Formula & Space group & System & Functional & Result \\
\hline
Ga6N2P3As & P3m1, no. 156 & - & HSE06 & V/N 18 Å³/atom \\
YTlSe2 & P63/mmc, no. 194 & (0001) in-plane biaxial strain of +2% & GLLB-SC & calculated smallest valence-to-conduction band gap at the same k-point 3.175 eV \\